Computed values

HgBeS<sub>2</sub> in Cm by DFT-r2SCAN → gap slope with pressure 25.8 meV/GPa, calculated gap slope with log volume -1.90 eV, calculated least direct gap slope with log volume -1.90 eV, hydrostatic bulk modulus 73.4 GPa
AsOBr in C2 by DFT-HSE06 → calculated least direct gap 3.62 eV, calculated band gap with spin-orbit coupling 3.60 eV